Computed values

InGaZnO4 (amorphous), O atom (bonded to 2 In and 1 Ga; 3.15 Å from the defect) at an O vacancy (charge 0; the missing O was bonded to 2 In and 1 Ga; nearest metals In at 1.4 Å, Ga at 1.7 Å, In at 2.2 Å, Ga at 3.7 Å and Ga at 3.7 Å)
functional: DFT (r2SCAN)
remark: not checked against measurements; a learned potential made the glass; with the core hole its sign may differ
initial-state O 1s binding-energy shift (relative to its element's mean in the defect-free film): -0.07 eV
initial-state O 1s binding-energy shift (relative to the same atom without the defect): 0.23 eV